Simulation summary

Q: What does CAM-B3LYP give for MoPt$_{2}$SeS$_{4}$Te [P1] (remark: doubtful: it includes the strain energy of another functional's geometry)?
A: The alloy formation enthalpy from the Cm parent compounds MoPt$_{2}$Se$_{5}$Te and MoPt$_{2}$S$_{5}$Te is 1.261 meV atom⁻¹.

Q: What does DFT-LDA give for the (110) surface of Fe2AlSi [P4/mmm] (15.7 Å film)?
A: The calculated energy band gap is 0.0 eV.